First-principles data

| Crystal | Symmetry | Functional | Density of electronic states g(E) within roughly 0.2 eV on either side of the Fermi level [states/eV per atom] |
|---|---|---|---|
| SnNb2Se6 | #164 | LDA (VWN) | 0.515 |